DFT-PBEsol predicts that KGaSi [P-6m2] has a formation energy of -0.1 eV per atom.
TM gives LuCaS2 [P4/mmm, No. 123] a formation energy of -2.1 eV per atom.
DFT-PBEsol gives Cd5Se3Te2 [Imm2] a formation energy of -0.5 eV per atom.
PET-OMat-S (machine-learned potential) predicts that Al2GaBAs4 [R3m, No. 160] has a formation energy of -0.2 eV per atom.
PET-OMat-S (machine-learned potential) gives PtLa2Se [R-3m, No. 166] a formation energy of -1.5 eV per atom.
DFT-PBEsol gives AgYMg2 [F-43m, No. 216] a formation energy of -0.2 eV per atom.
SevenNet-0 (machine-learned potential) gives Zr2V [P6/mmm, No. 191] a formation energy of 0.4 eV per atom.
DFT (r2SCAN) predicts that ordered BeHg2Te0.5Se2.5 [Cm, No. 8] has a formation energy of -0.4 eV per atom.
DFT (LDA) predicts that ordered CoSi0.5Ge1.5 [Pn-3m, No. 224] has a formation energy of -0.3 eV per atom.
DFT-PBEsol gives TiCr5Se6 [P-31m] (remark: doubtful) a formation energy of -0.4 eV per atom.
DFT-PBEsol gives GaAg2SrGe [I4mm, No. 107] a formation energy of -0.4 eV per atom.
hybrid DFT (HSE06) predicts that ordered CsCl0.25Br0.75 [Pm-3m, No. 221] has a formation energy of -2.0 eV per atom.
AM05 predicts that Ti2CoIr3 [R-3m] has a formation energy of -0.4 eV per atom.
rVV10 gives HfPtS2Se2 [C2/m] a formation energy of -0.8 eV per atom.
hybrid DFT (HSE06) predicts that Ta2HgO6 [Imm2, No. 44] has a formation energy of -2.3 eV per atom.
DFT-PBEsol predicts that PbSn2SiO8 [Imm2, No. 44] has a formation energy of -1.7 eV per atom.